Computed values

Ga5Al3Se7S in P3m1, +1.5% shear strain between [11-20] and [0001] | r2SCAN+D3(BJ) | average nearest-neighbor distance: 2.434 Å | shortest Ga nearest-neighbour distance: 2.373 Å | maximum distance from Ga to its first-shell neighbors: 2.481 Å
V₂NbC₂ in R3̄m, cell parameters taken from HfV₂C₂ | r²SCAN | average nearest-neighbor distance: 2.079 Å | Nb-site bond length averaged over the 6 nearest neighbours: 2.258 Å
Al₂Ni₃Co in Pmmm, uud spin arrangement | GGA-PBEsol | average nearest-neighbor distance: 2.463 Å
indium phosphide, shear strain of +2.25% between the [001] and [110] directions | HSE | average nearest-neighbor distance: 2.546 Å | shortest P nearest-neighbour distance: 2.546 Å | maximum distance from P to its first-shell neighbors: 2.564 Å
IrFePt₆ in P3̄m1, cell parameters taken from Rh₆FeIr | r²SCAN | average nearest-neighbor distance: 2.634 Å | Pt-site bond length averaged over the 12 nearest neighbours: 2.691 Å
SnCoMg₂ in P6₃/mmc, +1% biaxial strain parallel to (0001), zero out-of-plane strain | r²SCAN | average nearest-neighbor distance: 2.689 Å | shortest Mg nearest-neighbour distance: 2.819 Å | maximum distance from Mg to its first-shell neighbors: 3.001 Å
CoAg2AuIn2 in P-4m2, on the lattice of CoPd2AuIn2 | r²SCAN | average nearest-neighbor distance: 2.751 Å | Ag-site bond length averaged over the 9 nearest neighbours: 2.852 Å
Ti3S5Se in P3m1, on the lattice of Mo3S5Se | r2SCAN+D3(BJ) | average nearest-neighbor distance: 2.402 Å | Ti-site bond length averaged over the 6 nearest neighbours: 2.412 Å
Zn6S3Se2Te in R3m, +4.5% shear strain between [0001] and [1-100] | HSE | average nearest-neighbor distance: 2.399 Å | shortest Zn nearest-neighbour distance: 2.333 Å | maximum distance from Zn to its first-shell neighbors: 2.657 Å
GaAlS₂Te in Pmm2, shear strain of +1.5% between the [100] and [001] directions | HSE | average nearest-neighbor distance: 2.343 Å | shortest Al nearest-neighbour distance: 2.269 Å | maximum distance from Al to its first-shell neighbors: 2.563 Å
FeTaScGe₂ in C2/m, cell parameters taken from ScZrFeGe₂ | r²SCAN | average nearest-neighbor distance: 2.497 Å | Ta-site bond length averaged over the 6 nearest neighbours: 2.838 Å
C₄H₁₆B₅NO₁₁ in P1, +1.5% biaxial strain parallel to (001), zero out-of-plane strain | HSE06+D3 | average nearest-neighbor distance: 1.150 Å | shortest B nearest-neighbour distance: 1.352 Å | maximum distance from B to its first-shell neighbors: 1.481 Å
Sc₂K₂O₂TeS in Pmm2, cell parameters taken from K₂Ga₂O₂TeS | r²SCAN | average nearest-neighbor distance: 2.278 Å | Sc-site bond length averaged over the 2 nearest neighbours: 1.976 Å
CoPtGeSi in P4mm, cell parameters taken from PtTiGeSi | r²SCAN | average nearest-neighbor distance: 2.490 Å | Co-site bond length averaged over the 10 nearest neighbours: 2.748 Å
V3Ta2Al in P4/mmm, on the lattice of V3W2Al | r²SCAN | average nearest-neighbor distance: 2.644 Å | Ta-site bond length averaged over the 14 nearest neighbours: 2.849 Å
Ti₂NbZr₃Ge₄ in Amm2, +1.6% biaxial strain parallel to (100), zero out-of-plane strain | r²SCAN | average nearest-neighbor distance: 2.682 Å | shortest Nb nearest-neighbour distance: 2.672 Å | maximum distance from Nb to its first-shell neighbors: 2.800 Å